Calculated properties

crystal	functional	interface energy [J/m²]
Si(001) covered by CuZn	r²SCAN	0.96
V3Si on Si(001), with segregated Er	r²SCAN	0.75
AlSb(110) covered by Rh2Si	r²SCAN	0.51
ZnS(001) covered by TiB2	r²SCAN	1.05